First-principles data

| Formula | Space group | Case | Functional | Remark | Isotropic ²⁹Si hyperfine coupling a [MHz] | Axial ²⁹Si hyperfine coupling b (A∥ = a + 2b) [MHz] |
|---|---|---|---|---|---|---|
| 3C-silicon carbide | - | Mn incorporated on the Si sublattice (MnSi), 3C polytype, charge -1, spin 2, about Cs symmetry, nucleus: Si with 4 C at 1.82 to 1.89 Å, 3.11 Å from the atom with the most spin, mean of 2 alike | r2SCAN on HSE06 geometries | the isotropic part lacks core polarization | -6.50 | -0.43 |
| diamond cubic Si | Fd-3m | Bi on Si's site next to interstitial N, charge +1, spin 1/2, about Cs symmetry, nucleus: Si with 1 N at 1.76 Å and 3 Si at 2.33 to 2.41 Å, 3.08 Å from the atom with the most spin | r2SCAN on HSE06 geometries | sensitive to the k-mesh; the isotropic part lacks core polarization | -58.2 | -3.36 |